DFT results

| crystal | symmetry | functional | valence-band spin-orbit splitting Δ<sub>SO</sub> [eV] | spin-orbit-induced spin splitting in the valence band [meV] | conduction-electron spin splitting [meV] |
|---|---|---|---|---|---|
| IrSrCsCl6 | P312, No. 149 | r²SCAN + spin-orbit coupling | 0.60 | 14 | 4 |